{"formula": "chalcopyrite ZnGeP2", "sg": "I-42d", "xc": "HSE06", "calculated band-gap energy [eV]": 1.93, "experimental value": "band gap = 2.1 eV (chalcopyrite)"}
{"formula": "HfGe2MoTe3O2F16", "sg": "P1", "xc": "DD-r²SCANH with spin-orbit coupling", "calculated band-gap energy [eV]": 3.76}
{"formula": "ZnAlPSe", "sg": "R3m", "xc": "HSE06", "calculated band-gap energy [eV]": 2.71}
{"formula": "Ti(CN2)2", "sg": "Pbcn", "xc": "HSE06", "calculated band-gap energy [eV]": 2.57}